DFT results

* F5 Ga1 Sr1 (P2₁2₁2₁, orthorhombic): r²SCAN shifted to the HSE06 gap E_onset (direct absorption, α = 1/μm) 8.60 eV, calculated blueshift of the absorption onset from the bandgap 0.21 eV, E_onset (direct absorption, α = 10/μm) 9.34 eV, direct absorption coefficient at 589 nm 0.00 per μm, ideal solar cell efficiency η (thickness L = 0.5 μm, direct absorption) 0.0 %
* MgTeO4 (Pbcn): DFT-r2SCAN calculated min. direct gap 2.80 eV, calculated band gap including spin-orbit coupling 2.75 eV